A (101) slab of orthorhombic ZrSn$_2$ (Fddd, No. 70) was studied in DFT (r2SCAN), where its surface energy equals 1.16 J/m².
Within DFT (r2SCAN), the C interstitial ($\mathrm{C_{i}}$) in hexagonal Ti$_3$SiN$_2$ (P6$_3$/mmc, No. 194) is found to have a binding energy of one added C atom of -0.89 eV, a volume that one added C atom takes up of 7.3 Å³ and a change of the cell's net moment with one C atom added of 0.00 μB.
ScMnGe (P-62m) was studied in DFT (r2SCAN), where its magnetic moment equals 0.00 μB per atom.
Within DFT (r2SCAN), triclinic Y$_8$TiSi$_7$O$_{28}$ (P1, No. 1) (NM calculation) is found to have a formation energy of -3.51 eV per atom.